Calculated properties

crystal  space group  case  method  remark  electron work function [eV]  experiment
Mo8Ta3 (001) surface  C2/m  11.9 Å film  PBEsol  -  3.94  -
Ga2Nb3Ti (100) surface  Cmmm  10.7 Å film  PBEsol  -  4.07  -
CuNiRhTa (100) surface  I-4m2  3.8 Å film  WC  doubtful  4.63  -
Cu4Ni2Sc (101) surface  I4/mmm  7.4 Å film  LDA  -  5.00  -
Al2Fe3 (010) surface  Fdd2  6.1 Å film  HISS  doubtful: the cells may differ in a second way, such as a distortion that only some of them made, so their differences needn't come from the stated change  4.41  -
half-Heusler HfRuSb (110) surface  -  4.4 Å film  HSE06  -  4.04  -
Cu2Sc2Sn (100) surface  P4/mbm  10.6 Å film  r2SCAN+SOC  -  3.51  -
CaGa2Ni (110) surface  Cmcm  3.7 Å film  r2SCAN  -  3.31  -
AgCuScY (110) surface  P4mm  11.9 Å film  mTASK  -  2.72  -
Zr2Pd3NiAl2  P3m1  (11-20) surface, 10.5 Å film  r2SCAN+rVV10  -  4.40  -
C40 titanium disilicide (0001) surface  -  6.5 Å film  HSE03  -  3.75  TiSi2 (Fddd): work function = 3.95 eV
Nb2TiSe6  -  As substituting for Se (next to 1 Nb and 2 Ti) in a sheet, 1 in 18  vdW-DF-C09  -  5.14  -
MgLaCuZn  F-43m  (110) surface, 12.2 Å film  r2SCAN  -  2.92  -
ZrPd2Al5  I4/mmm  (100) surface, 4.1 Å film  r2SCAN  -  4.35  -
HfTiNi2  P21/m  (010) surface, 4.0 Å film  r2SCAN  -  4.19  -
Mn3Cu4Ge2  P-62m  (10-10) surface, 17.9 Å film  HISS  -  4.26  -